DFT (r2SCAN) gives Au₇Si (Fm3̄m) a density of states within about 0.2 eV of the Fermi level of 0.265 states/eV per atom. DFT-LDA gives Ir₅V (Cmmm) a density of states within about 0.2 eV of the Fermi level of 0.658 states/eV per atom. DFT (PBEsol) predicts that WCl₃ (Pm3̄m) (remark: doubtful: a missing or small moment may come from starting with too little spin, or none) has a density of states within about 0.2 eV of the Fermi level of 0.973 states/eV per atom and a mean Fermi velocity of 4.569 10⁵ m/s. DFT (PBEsol) predicts that cubic TiLaO₃ (Pm3̄m) (pressurized to 4 GPa) has a density of states within about 0.2 eV of the Fermi level of 0.384 states/eV per atom. optB88-vdW predicts that Ge2C3 (Imma) has a density of states within about 0.2 eV of the Fermi level of 0.267 states/eV per atom. BEEF-vdW gives Co4Rh5Zn (P4/mmm) a density of states within about 0.2 eV of the Fermi level of 1.399 states/eV per atom, a spin polarisation near the Fermi level of -8.22 % and a largest spin moment on one atom of 1.752 μB. DFT (PBEsol) predicts that tetragonal YC₂ (+3.6% [100]/[001] shear strain) has a density of states within about 0.2 eV of the Fermi level of 0.250 states/eV per atom, a mean Fermi velocity of 9.425 10⁵ m/s, an energy relative to the unstrained cell of 0.471 meV/atom and a shear stress of 0.256 GPa. DFT (r2SCAN) predicts that AlZnAgPd (F4̄3m) has a density of states within about 0.2 eV of the Fermi level of 0.260 states/eV per atom, a mean Fermi velocity of 12.75 10⁵ m/s, a shear modulus (Hill average) of 39.46 GPa, a Young's modulus (Hill average) of 108.1 GPa, an elastic constant C11 of 157.4 GPa and an elastic constant C12 of 129.5 GPa. r²SCAN+SOC gives AgW₄ (I4/m) a density of states within about 0.2 eV of the Fermi level of 0.694 states/eV per atom. hybrid DFT (HSE06) predicts that Sn₂Ag₃Sb (P4/mmm) (at the lattice parameters of Cu₃Sn₂Sb) (remark: doubtful) has a density of states within about 0.2 eV of the Fermi level of 0.281 states/eV per atom. DFT (r2SCAN) gives LiCu₂Sc₃ (P4/mmm) (at the lattice parameters of Sc₃Cu₂Zn) a density of states within about 0.2 eV of the Fermi level of 0.706 states/eV per atom, a shear modulus (Hill average) of 33.43 GPa, a Young's modulus (Hill average) of 87.23 GPa, an elastic constant C11 of 118.2 GPa, an elastic constant C12 of 68.63 GPa and an elastic constant C13 of 56.46 GPa. r²SCAN+D3(BJ) predicts that V₃Se₄Te₂ (P3m1) has a density of states within about 0.2 eV of the Fermi level of 0.203 states/eV per atom, a spin polarisation near the Fermi level of 11.89 % and a largest spin moment on one atom of 1.200 μB. hybrid DFT (HSE06) predicts that Cr2NiPt5 (I4/mmm) has a density of states within about 0.2 eV of the Fermi level of 0.499 states/eV per atom, a spin polarisation near the Fermi level of 37.85 % and a largest spin moment on one atom of 3.448 μB. mBEEF predicts that Cd6Rh2Pt (P-3m1) has a density of states within about 0.2 eV of the Fermi level of 0.359 states/eV per atom. SG4 gives Al₆Cu₃Co (P3m1) (uniaxial strain ε = -1.5% along [11̄00]) a density of states within about 0.2 eV of the Fermi level of 0.195 states/eV per atom. WC predicts that Al₄NiPt₂ (R3̄m) has a density of states within about 0.2 eV of the Fermi level of 0.407 states/eV per atom. HSE03+SOC predicts that W₃S₂ (I4/mmm) has a density of states within about 0.2 eV of the Fermi level of 0.721 states/eV per atom. HLE17 gives B11 AgTi (P4/nmm) (uniaxial strain ∥ [110]: +1.6%, transverse dimensions constant) a density of states within about 0.2 eV of the Fermi level of 0.777 states/eV per atom. DFT (r2SCAN) gives SnCu₅Si (P4/mmm) (uniaxial strain ∥ [110]: -3%, transverse dimensions constant) a density of states within about 0.2 eV of the Fermi level of 0.268 states/eV per atom, an energy relative to the unstrained cell of 7.793 meV/atom and a uniaxial stress, positive in tension of -5.907 GPa. DFT (r2SCAN) gives RuPd4Zn5 (P4/mmm) (remark: doubtful) a density of states within about 0.2 eV of the Fermi level of 0.474 states/eV per atom. hybrid DFT (HSE06) predicts that GaAu₂NiSc₄ (R3̄m) has a density of states within about 0.2 eV of the Fermi level of 0.472 states/eV per atom, a shear modulus (Hill average) of 42.13 GPa, a Young's modulus (Hill average) of 111.5 GPa, an elastic constant C11 of 164.8 GPa, an elastic constant C12 of 84.88 GPa and an elastic constant C13 of 64.90 GPa. hybrid DFT (HSE06) gives PdNiCo₂ (P4/nmm) a density of states within about 0.2 eV of the Fermi level of 0.381 states/eV per atom, a spin polarisation near the Fermi level of -44.36 % and a largest spin moment on one atom of 2.230 μB. DFT-LDA gives BiLa (P4/mmm) (pressurized to 3 GPa) a density of states within about 0.2 eV of the Fermi level of 0.490 states/eV per atom. optB88-vdW predicts that B2 AlIr (+1.5% (111) biaxial strain) (remark: doubtful) has a density of states within about 0.2 eV of the Fermi level of 0.416 states/eV per atom and a mean Fermi velocity of 3.587 10⁵ m/s.